1. CrTi2Ge2 [P4/mbm], W substituting for Ti, 1 in 12: HSE12 average DOS within approximately ±0.4 eV of the Fermi level 0.281 states/eV per atom
2. YPdTl [P31m], Sn substituting for Tl, 1 in 9: r²SCAN substitution energy -0.87 eV
3. intermetallic Fe3Co2Pt4 [C2/m], (100) surface, film thickness 7.9 Å: BLYP average DOS within approximately ±0.2 eV of the Fermi level 0.985 states/eV per atom, spin polarization near the Fermi level -56.77 %, max. atomic spin moment m_s 3.101 μ_B
4. ordered Mg0.4Zn0.6S0.2Se0.8 [R3m], neutral vacant Mg site (Va_Mg) (site 2 of 2), supercell of 40 atoms: HSE calculated width of the largest electronic gap close to E_F 1.856 eV, calculated occupied-unoccupied gap 0.075 eV, net spin magnetisation per cell 2 μ_B, max. atomic spin moment m_s 0.315 μ_B